Calculated properties

At the GGA-PBEsol level, MnFePt6Ni (space group Fmm2, #42) shows a density of states N(E) averaged over approximately E_F ± 0.4 eV of 0.909 states/eV per atom, a near-E_F spin polarization of 3.83 %, a largest local spin magnetic moment μ_spin of 3.390 μ_B and an enthalpy of mixing ΔH_mix from the Fmmm end members Mn2Pt6Ni and Fe2Pt6Ni of 2.172 meV/atom.